Simulation summary

an In0.5625Al0.1875Ga0.25As/AlAsSb (Sb fraction 0.5) heterostructure, strained to InP (001) was studied in HSE06 + SOC, where its electron barrier from the first layer into the second equals 0.757 eV, its hole barrier from the first layer into the second equals -0.0722 eV, its calculated first layer's gap equals 0.882 eV and its calculated second layer's gap equals 1.57 eV.

the VTe2/1L SnO contact was studied in r2SCAN+rVV10 with HSE06 band edges (remark: this method failed a lab check: a barrier's change between two contacts, against spectra), where its electron barrier equals 2.51 eV and its hole barrier equals 1.48 eV.